DFT results

Y7Al2Te2 (Imm2, #44) was studied in DFT-r2SCAN, where its volume scaling exponent of the magnetic moment equals 0.45 and its bulk modulus (K) equals 58.2 GPa.